First-principles data

When an isolated Mo adatom on Cu(111) with 25% Cr in the top layer is calculated with r2SCAN+rVV10 (remark: this method missed its lab check on metal adatoms; functionals disagree on its spin; the added element's arrangement is assumed), the atomic adsorption energy with respect to the isolated atom (negative means binding) is -3.176 eV.
When a single Co atom adsorbed on the Ag(111) surface at a biaxial tensile strain of 1.5% is calculated with r2SCAN+rVV10 (remark: this method missed its lab check on metal adatoms), the atomic adsorption energy with respect to the isolated atom (negative means binding) is -2.628 eV.
When one Pd atom adsorbed on the bare (0001) surface of α-Al<sub>2</sub>O<sub>3</sub> is calculated with HSE06+D3(BJ)//r2SCAN+rVV10 (remark: the same calculation in r2SCAN+rVV10 missed its lab check on metal adatoms), the atomic adsorption energy with respect to the isolated atom (negative means binding) is -1.544 eV.
When one Mo atom adsorbed on two Co monolayers grown pseudomorphically on Rh(111) is calculated with DFT (PBEsol) (remark: the same calculation in r2SCAN+rVV10 missed its lab check on metal adatoms; it's partly embedded in the top layer; functionals disagree on its spin; the added element's arrangement is assumed), the atomic adsorption energy with respect to the isolated atom (negative means binding) is -5.780 eV.
We ran rev-vdW-DF2 on a single Mo adatom on monolayer 1T-HfSe2 (remark: the same calculation in r2SCAN+rVV10 missed its lab check on metal adatoms) and found that its atomic adsorption energy with respect to the isolated atom (negative means binding) is -3.785 eV.
When a Zn adatom on Ti(0001) is calculated with DFT (PBEsol) (remark: the same calculation in r2SCAN+rVV10 missed its lab check on metal adatoms; the program warned about an electronic state), the atomic adsorption energy with respect to the isolated atom (negative means binding) is -1.865 eV.
When a Sb adatom on Mg(0001) is calculated with DFT (PBEsol) (remark: not checked against measurements), the atomic adsorption energy with respect to the isolated atom (negative means binding) is -3.363 eV.
When a single Co atom adsorbed on the Al(111) surface at a biaxial tensile strain of 1.5% is calculated with DFT (PBEsol) (remark: the same calculation in r2SCAN+rVV10 missed its lab check on metal adatoms; the adatom is metastable, as it's lower once it enters or rearranges the surface; functionals disagree on its spin), the atomic adsorption energy with respect to the isolated atom (negative means binding) is -4.636 eV.
When a single C adatom on Re(0001) is calculated with DFT (PBEsol) (remark: not checked against measurements), the atomic adsorption energy with respect to the isolated atom (negative means binding) is -8.178 eV.
We ran r2SCAN+rVV10 on Zr_1 on clean TiC(100) (remark: this method missed its lab check on metal adatoms) and found that its atomic adsorption energy with respect to the isolated atom (negative means binding) is -4.610 eV.
When a single P adatom on Hf(0001) is calculated with RPBE (remark: not checked against measurements; the program warned about an electronic state; the slab's magnetism may be an artefact), the atomic adsorption energy with respect to the isolated atom (negative means binding) is -5.179 eV.
When a Zn adatom on Pd(111) is calculated with RPBE (remark: the same calculation in r2SCAN+rVV10 missed its lab check on metal adatoms; the slab's magnetism may be an artefact), the atomic adsorption energy with respect to the isolated atom (negative means binding) is -1.410 eV.
We ran rev-vdW-DF2 on a single Ge atom adsorbed on the Cl-passivated Si(100)-2×1 surface with one Cl per dimer atom (remark: not checked against measurements; the adatom is metastable, as it's lower once it enters or rearranges the surface) and found that its atomic adsorption energy with respect to the isolated atom (negative means binding) is -1.787 eV.
When a single Ti adatom on monolayer MoTe2 is calculated with r2SCAN+rVV10 (remark: this method missed its lab check on metal adatoms), the atomic adsorption energy with respect to the isolated atom (negative means binding) is -1.816 eV.
When a single Ge adatom on θ-TaN(0001), with a full layer of NH in the places of the next N is calculated with RPBE (remark: not checked against measurements; an idealized termination), the atomic adsorption energy with respect to the isolated atom (negative means binding) is -2.564 eV.
We ran rev-vdW-DF2 on a single Cl adatom on bare α-quartz SiO2(0001), closed by siloxane bridges (remark: not checked against measurements) and found that its atomic adsorption energy with respect to the isolated atom (negative means binding) is -0.239 eV.